DFT results

Al2PSb (No. 160) (at 4 GPa) was studied in HSE06, where its calculated smallest direct gap equals 1.292 eV.

Within HSE06, Sn3Ge3Pb4 (No. 160) is found to have an energy of formation of 0.20 eV per atom.

Sc4PSb3 (No. 65) was studied in PET-OMAD-S (machine-learned potential), where its bulk modulus equals 72 GPa.

Within HSE03+SOC, RhMo3 (No. 223) is found to have a calculated band gap of 0.00 eV.

AlCrF6 (No. 148) was studied in PBEsol+DMFT, where its largest lasting moment of a d shell in the paramagnet equals 2.944 μB and its largest instantaneous moment of a d shell equals 3.024 μB.

Within PET-MAD-S 1.6 (machine-learned potential), ZnBeTeSe (No. 26) is found to have a bulk modulus of 57 GPa.

BaLi2Te2 (No. 164) was studied in PBEsol, where its bulk modulus equals 29 GPa.

HgMgS2 (No. 166) (at 2 GPa) was studied in HLE17, where its calculated smallest direct gap equals 2.283 eV.